## amorphous indium zinc oxide with an atomic In:Zn ratio of 2:1, O atom (bonded to 2 In and 2 Zn; 3.59 Å from the defect) at interstitial H (charge +1; as a hydroxyl; nearest metals Zn at 2.4 Å, In at 2.6 Å, In at 2.8 Å, In at 2.8 Å and In at 3.4 Å)
HSE06 on r²SCAN geometries results
remark: such values missed their lab check; a learned potential made the glass; includes a lasting rearrangement of the glass
¹⁷O quadrupolar coupling constant C_Q: -2.70 MHz

## amorphous indium zinc oxide with an atomic In:Zn ratio of 1:2, O atom (bonded to 1 In and 2 Zn; 3.14 Å from the defect) at an O vacancy (charge 0; the missing O was bonded to 1 In and 2 Zn; nearest metals Zn at 1.6 Å, Zn at 1.6 Å, In at 1.9 Å, Zn at 3.3 Å and Zn at 3.4 Å)
r2SCAN meta-GGA results
remark: such values missed their lab check; a learned potential made the glass
¹⁷O quadrupolar coupling constant C_Q: 5.47 MHz
electric-field-gradient (EFG) asymmetry η: 0.28

## amorphous gallium zinc oxide with an atomic Ga:Zn ratio of 2:1, O atom (bonded to 1 Ga and 3 Zn; 3.95 Å from the defect) at interstitial H (charge +1; as a hydroxyl; nearest metals Zn at 2.4 Å, Zn at 2.5 Å, Ga at 2.6 Å, Zn at 2.7 Å and Ga at 3.0 Å)
r2SCAN meta-GGA results
remark: such values missed their lab check; a learned potential made the glass; includes a lasting rearrangement of the glass
¹⁷O quadrupolar coupling constant C_Q: -3.20 MHz
electric-field-gradient (EFG) asymmetry η: 0.57

## non-crystalline In–Ga–Zn oxide with [In]:[Ga]:[Zn] = 2:1:3, O atom (bonded to 2 In and 2 Zn; 3.12 Å from the defect) at an O vacancy (charge 0; the missing O was bonded to 3 In and 1 Zn; nearest metals In at 1.7 Å, Zn at 1.9 Å, In at 2.5 Å, In at 2.6 Å and In at 3.2 Å)
HSE06 on r²SCAN geometries results
remark: such values missed their lab check; a learned potential made the glass; includes a lasting rearrangement of the glass
¹⁷O quadrupolar coupling constant C_Q: 1.36 MHz

## amorphous indium zinc oxide with an atomic In:Zn ratio of 1:5, O atom (bonded to 2 In and 1 Zn at 1.92 to 2.14 Å), quenched, defect-free, sample ID 6
HSE06 on r²SCAN geometries results
remark: such values missed their lab check; a learned potential made the glass; the sign means little, as η is near 1
¹⁷O quadrupolar coupling constant C_Q: 3.58 MHz

## amorphous In-Ga-Zn oxide (In:Ga:Zn = 2:1:1), O atom (bonded to 3 In and 1 Ga; 2.64 Å from the defect) at an O vacancy (charge 0; the missing O was bonded to 1 In, 2 Ga and 1 Zn; nearest metals Ga at 1.6 Å, Ga at 1.6 Å, In at 2.2 Å, Zn at 2.4 Å and In at 3.7 Å)
r2SCAN meta-GGA results
remark: such values missed their lab check; a learned potential made the glass
¹⁷O quadrupolar coupling constant C_Q: -2.08 MHz
electric-field-gradient (EFG) asymmetry η: 0.74

## amorphous gallium zinc oxide with an atomic Ga:Zn ratio of 1:2, O atom (bonded to 1 Ga and 3 Zn at 1.89 to 2.09 Å) (the 3rd highest in coupling of 3 such), quenched, defect-free, sample ID 5
r2SCAN meta-GGA results
remark: such values missed their lab check; a learned potential made the glass
¹⁷O quadrupolar coupling constant C_Q: -1.04 MHz
electric-field-gradient (EFG) asymmetry η: 0.83

## non-crystalline In–Ga–Zn oxide with [In]:[Ga]:[Zn] = 3:1:1, O atom (bonded to 3 In; 2.76 Å from the defect) at an O vacancy (charge 0; the missing O was bonded to 1 In and 2 Ga; nearest metals In at 1.4 Å, Ga at 1.8 Å, Ga at 2.3 Å, In at 3.5 Å and In at 3.5 Å)
LAK on r²SCAN geometries results
remark: such values missed their lab check; a learned potential made the glass; it may ionize in a larger cell
¹⁷O quadrupolar coupling constant C_Q: 3.86 MHz

## amorphous In-Ga-Zn oxide (In:Ga:Zn = 1:4:1), O atom (bonded to 3 Ga; 2.85 Å from the defect) at an O vacancy holding two H (charge 0; as two H on metals; the missing O was bonded to 1 In, 1 Ga and 1 Zn; nearest metals Ga at 1.7 Å, Zn at 2.1 Å, In at 2.3 Å, Ga at 3.3 Å and Ga at 3.7 Å)
LAK on r²SCAN geometries results
remark: such values missed their lab check; a learned potential made the glass
¹⁷O quadrupolar coupling constant C_Q: 4.28 MHz

## amorphous indium gallium oxide with an atomic In:Ga ratio of 1:5, O atom (bonded to 2 Ga at 1.82 to 1.85 Å), quenched, defect-free, sample ID 5
r2SCAN meta-GGA results
remark: such values missed their lab check; a learned potential made the glass
¹⁷O quadrupolar coupling constant C_Q: 5.65 MHz
electric-field-gradient (EFG) asymmetry η: 0.47

## amorphous In-Ga-Zn oxide (In:Ga:Zn = 1:3:6), O atom (bonded to 2 Ga and 1 Zn; 2.49 Å from the defect) at an O vacancy (charge +2; the missing O was bonded to 2 Ga and 1 Zn; nearest metals Ga at 1.6 Å, Ga at 2.0 Å, Zn at 2.4 Å, Ga at 3.3 Å and Zn at 3.3 Å)
HSE06 on r²SCAN geometries results
remark: such values missed their lab check; a learned potential made the glass; includes a lasting rearrangement of the glass
¹⁷O quadrupolar coupling constant C_Q: 4.96 MHz

## amorphous In-Ga-Zn oxide (In:Ga:Zn = 4:1:1), O atom (bonded to 4 In; 3.96 Å from the defect) at interstitial H (charge -1; as a hydroxyl; nearest metals In at 2.6 Å, In at 2.7 Å, In at 2.7 Å, In at 2.7 Å and In at 2.7 Å)
HSE06 on r²SCAN geometries results
remark: such values missed their lab check; a learned potential made the glass; the structure isn't a minimum in HSE06; it may ionize in a larger cell; metals trap two of the electrons, and in HSE06 such forms are almost never as stable as charge +1; the sign means little, as η is near 1
¹⁷O quadrupolar coupling constant C_Q: 3.04 MHz

## non-crystalline In–Ga–Zn oxide with [In]:[Ga]:[Zn] = 3:2:1, O atom (bonded to 3 In and 1 Ga; 3.30 Å from the defect) at an O vacancy with two H 2.1 and 4.1 Å away (charge +2; as one H on metal and a hydroxyl; the missing O was bonded to 1 In and 2 Ga; the metals nearest to the vacant site are Ga at 2.4 Å, In at 2.5 Å, Ga at 2.6 Å, In at 3.2 Å and In at 3.3 Å)
HSE06 on r²SCAN geometries results
remark: such values missed their lab check; a learned potential made the glass
¹⁷O quadrupolar coupling constant C_Q: -2.50 MHz

## InGaZnO4 in the amorphous phase, O atom (bonded to 1 In, 1 Ga and 2 Zn; 3.34 Å from the defect) at interstitial H (charge +1; as a hydroxyl; nearest metals In at 2.5 Å, Zn at 2.5 Å, Zn at 2.5 Å, Ga at 2.8 Å and Zn at 3.1 Å)
r2SCAN meta-GGA results
remark: such values missed their lab check; a learned potential made the glass
¹⁷O quadrupolar coupling constant C_Q: 2.80 MHz
electric-field-gradient (EFG) asymmetry η: 0.82

## non-crystalline In–Ga–Zn oxide with [In]:[Ga]:[Zn] = 1:1:2, O atom (bonded to 1 In, 1 Ga and 1 Zn; 3.84 Å from the defect) at an O vacancy holding one H (charge -1; as H on metal; the missing O was bonded to 1 In, 1 Ga and 2 Zn; nearest metals In at 1.6 Å, Ga at 1.6 Å, Zn at 2.5 Å, Ga at 2.9 Å and Zn at 2.9 Å)
LAK on r²SCAN geometries results
remark: such values missed their lab check; a learned potential made the glass; metals trap two of the electrons, and in HSE06 such forms are almost never as stable as charge +1
¹⁷O quadrupolar coupling constant C_Q: 4.44 MHz

## amorphous indium gallium oxide with an atomic In:Ga ratio of 1:1, O atom (bonded to 2 In and 1 Ga; 2.52 Å from the defect) at an O vacancy holding two H (charge +2; as one H on metal and a hydroxyl; the missing O was bonded to 3 In and 1 Ga; nearest metals In at 2.0 Å, In at 2.2 Å, Ga at 2.4 Å, In at 2.8 Å and In at 3.8 Å)
HSE06 on r²SCAN geometries results
remark: such values missed their lab check; a learned potential made the glass
¹⁷O quadrupolar coupling constant C_Q: 3.73 MHz

## amorphous indium gallium oxide with an atomic In:Ga ratio of 2:1, O atom (bonded to 3 In; to 3 In and 1 Ga without the defect; 3.66 Å from the defect) at interstitial H (charge -1; as H on metal; nearest metals In at 2.0 Å, In at 2.0 Å, Ga at 3.0 Å, Ga at 3.2 Å and In at 3.5 Å)
r2SCAN meta-GGA results
remark: such values missed their lab check; a learned potential made the glass; usually not the lowest form at this charge; includes a lasting rearrangement of the glass; the sign means little, as η is near 1
¹⁷O quadrupolar coupling constant C_Q: 2.86 MHz
electric-field-gradient (EFG) asymmetry η: 0.94

## amorphous In-Ga-Zn oxide (In:Ga:Zn = 5:1:3), O atom (bonded to 4 In at 2.12 to 2.28 Å), defect-free, quenched sample 6
HSE06 on r²SCAN geometries results
remark: such values missed their lab check; a learned potential made the glass
¹⁷O quadrupolar coupling constant C_Q: 2.05 MHz

## amorphous In-Ga-Zn oxide (In:Ga:Zn = 2:3:1), O atom (bonded to 3 In; 3.73 Å from the defect) at interstitial H (charge +1; as a hydroxyl; nearest metals Ga at 2.3 Å, In at 2.6 Å, In at 2.7 Å, In at 2.9 Å and In at 2.9 Å)
HSE06 on r²SCAN geometries results
remark: such values missed their lab check; a learned potential made the glass
¹⁷O quadrupolar coupling constant C_Q: 5.92 MHz

## amorphous indium gallium oxide with an atomic In:Ga ratio of 1:2, O atom (neighbours Ga at 2.04 Å (which has 5 O), In at 2.14 Å (5 O), In at 2.26 Å (6 O), In at 2.26 Å (5 O); 2.24 Å from the defect) at an O vacancy (charge +2; the missing O was bonded to 3 In and 1 Ga; nearest metals In at 2.3 Å, In at 2.3 Å, Ga at 2.5 Å, In at 2.9 Å and Ga at 3.6 Å)
LAK on r²SCAN geometries results
remark: such values missed their lab check; a learned potential made the glass; includes a lasting rearrangement of the glass
¹⁷O quadrupolar coupling constant C_Q: 1.62 MHz
electric-field-gradient (EFG) asymmetry η: 0.71

## amorphous In-Zn oxide (In:Zn = 5:1), O atom (bonded to 2 In and 2 Zn; 2.85 Å from the defect) at interstitial H (charge -1; as H on metal; nearest metals In at 1.9 Å, In at 1.9 Å, In at 3.2 Å, In at 3.2 Å and In at 3.5 Å)
LAK on r²SCAN geometries results
remark: such values missed their lab check; a learned potential made the glass; usually not the lowest form at this charge; includes a lasting rearrangement of the glass
¹⁷O quadrupolar coupling constant C_Q: 1.64 MHz

## amorphous indium zinc oxide with an atomic In:Zn ratio of 1:3, O atom (bonded to 2 In and 2 Zn; 2.71 Å from the defect) at an O vacancy holding one H (charge +1; as H on metal; the missing O was bonded to 1 In and 3 Zn; nearest metals In at 1.8 Å, Zn at 2.1 Å, Zn at 2.2 Å, Zn at 2.2 Å and In at 3.3 Å)
HSE06 on r²SCAN geometries results
remark: such values missed their lab check; a learned potential made the glass
¹⁷O quadrupolar coupling constant C_Q: -2.48 MHz

## amorphous gallium zinc oxide with an atomic Ga:Zn ratio of 5:1, O atom (neighbours Ga at 1.83 Å (which has 4 O), Zn at 1.91 Å (3 O), Ga at 1.99 Å (5 O); 2.87 Å from the defect) at an O vacancy holding one H (charge +1; as H on metal; the missing O was bonded to 2 Ga and 1 Zn; nearest metals Ga at 2.0 Å, Ga at 2.0 Å, Zn at 2.6 Å, Ga at 3.1 Å and Ga at 3.3 Å)
r2SCAN meta-GGA results
remark: such values missed their lab check; a learned potential made the glass
¹⁷O quadrupolar coupling constant C_Q: 5.89 MHz
electric-field-gradient (EFG) asymmetry η: 0.23

## amorphous In2O3, O atom (bonded to 4 In; 2.77 Å from the defect) at an O vacancy holding two H (charge +2; as one H on metal and a hydroxyl; the missing O was bonded to 3 In; nearest metals In at 2.2 Å, In at 2.3 Å, In at 2.4 Å, In at 3.2 Å and In at 3.2 Å)
LAK on r²SCAN geometries results
remark: such values missed their lab check; a learned potential made the glass
¹⁷O quadrupolar coupling constant C_Q: 1.88 MHz